DFT results

Crystal  Space group  System  Method  Remark  Result
monoclinic HfO2  P21/c  Al on Hf's site next to Sn on Hf's site, charge 0, spin 1/2, about C1 symmetry, nucleus: O with 1 Sn at 2.04 Å and 2 Hf at 2.07 to 2.17 Å, 2.77 Å from the atom with the most spin  DD-PBE0 on HSE06 geometries  a lower, rearranged state exists  ¹⁷O hyperfine coupling (A_xx + A_yy + A_zz)/3 -5.69 MHz; ¹⁷O dipolar hyperfine coupling T (A∥ = a_iso + 2T) -6.02 MHz; oxygen-17 quadrupole coupling constant (QCC) -4.06 MHz; N↑ − N↓ in the atom's Voronoi cell 0.032 electrons
monoclinic zirconium oxide  -  Mn substitutional on Zr, charge 0, spin 3/2, about C1 symmetry, nucleus: O with 1 Mn at 1.93 Å and 2 Zr at 2.18 to 2.21 Å, 1.93 Å from the atom with the most spin  PBEsol on HSE06 geometries  -  ¹⁷O hyperfine coupling (A_xx + A_yy + A_zz)/3 0.64 MHz; ¹⁷O dipolar hyperfine coupling T (A∥ = a_iso + 2T) 3.85 MHz; oxygen-17 quadrupole coupling constant (QCC) -4.90 MHz; N↑ − N↓ in the atom's Voronoi cell 0.043 electrons
sapphire (aluminium oxide)  -  Mg-Zn pair (Mg_Al–Zn_Al), charge +1, spin 3/2, about C1 symmetry, nucleus: O with 2 Al at 1.85 to 1.93 Å, 1 Mg at 1.95 Å and 1 Zn at 1.98 Å, 4.2 Å from the atom with the most spin  PBEsol on HSE06 geometries  -  ¹⁷O hyperfine coupling (A_xx + A_yy + A_zz)/3 -7.85 MHz; ¹⁷O dipolar hyperfine coupling T (A∥ = a_iso + 2T) -12.3 MHz; oxygen-17 quadrupole coupling constant (QCC) -4.81 MHz; N↑ − N↓ in the atom's Voronoi cell 0.285 electrons
hafnium zirconate  Pc, No. 7  Mg-Ta pair (Mg_Hf–Ta_Hf), polar orthorhombic phase, Hf and Zr in alternate (001) planes, charge 0, spin 1/2, about C1 symmetry, nucleus: O with 2 Hf at 2.02 to 2.21 Å and 1 Zr at 2.17 Å, 2.62 Å from the atom with the most spin  DD-PBE0 on HSE06 geometries  -  ¹⁷O hyperfine coupling (A_xx + A_yy + A_zz)/3 -11.4 MHz; ¹⁷O dipolar hyperfine coupling T (A∥ = a_iso + 2T) -11.9 MHz; oxygen-17 quadrupole coupling constant (QCC) 1.87 MHz; N↑ − N↓ in the atom's Voronoi cell 0.068 electrons
alpha-quartz silicon dioxide  -  Al-Na pair (Al_Si–Naᵢ), charge -1, spin 1/2, about C1 symmetry, nucleus: O with 1 Si at 1.65 Å, 1 Al at 1.72 Å and 1 Na at 2.19 Å, 1.65 Å from the atom with the most spin  r2SCAN on HSE06 geometries  this charge is never the stable one; in a test radical the isotropic part was over 25% off the all-electron value  ¹⁷O hyperfine coupling (A_xx + A_yy + A_zz)/3 -28.1 MHz; ¹⁷O dipolar hyperfine coupling T (A∥ = a_iso + 2T) -3.34 MHz